First-principles data

PBE run on Ag4GeCS6 (space group Cm) (remark: doubtful: the cell and its end members may not have kept one structure) finished: mixing energy relative to Ag2GeS3 and Ag2CS3 in the Cmc21 structure = 30.51 meV atom⁻¹